| crystal | method | remark | result |
|---|---|---|---|
| Ni_W point defect in suspended monolayer 2H-WS₂ | r2SCAN+rVV10 | - | stable defect charge q (E_F = midgap) 0.00 e |
| Mo_Se point defect in suspended monolayer 2H-WSe₂ | rev-vdW-DF2 | - | stable defect charge q (E_F = midgap) 0.00 e |
| Cl_S in free-standing monolayer 2H-MoS₂ under 2% biaxial compressive strain | HSE06 | - | stable defect charge q (E_F = midgap) 1 e; maximum stable defect charge q_max 1 e; most negative stable charge state -1 e |
| Sb adatom on a freestanding 2H-MoTe₂ monolayer | HSE06 | a charge is only barely stable | stable defect charge q (E_F = midgap) 0.00 e; maximum stable defect charge q_max 1 e; most negative stable charge state -1 e |
| an adatom of In on free-standing monolayer h-BN | dielectric-dependent range-separated hybrid r2SCAN | a further charge may be stable | stable defect charge q (E_F = midgap) 0.00 e; maximum stable defect charge q_max 1 e; most negative stable charge state -1 e |
| Ni adatom on freestanding monolayer 1T-PtS₂ | r2SCAN+rVV10 | - | stable defect charge q (E_F = midgap) 0.00 e |
| Cr on Mo's site beside a vacancy of Se in free-standing monolayer 2H-MoSe2 | r2SCAN+rVV10 | - | stable defect charge q (E_F = midgap) 0.00 e |